DFT results

Formula	Symmetry	Theory	Average Sr-site bond length (8 nearest neighbors) [Å]
SrP	C2/m	DFT-r2SCAN	3.203
monoclinic AgSr2Br5	#15	DFT-r2SCAN	3.220